Computed values

| formula | symmetry | measured | method | remark | formation enthalpy [eV atom⁻¹] |
|---|---|---|---|---|---|
| rhombohedral ordered Si2.5GeSn0.5C | No. 160 | - | optB88-vdW | - | 0.49 |
| tialite (Al2TiO5) | - | formation enthalpy -3.4014 eV/atom (298 K) | DFT (PBEsol) | - | -3.13 |
| monoclinic ordered Al0.5Ga0.5VO4 | No. 8 | - | r2SCAN+D3(BJ) | doubtful: it includes the strain energy of another functional's geometry | -2.58 |
| SnPtS4 | Imma | - | r2SCAN+rVV10 | - | -0.57 |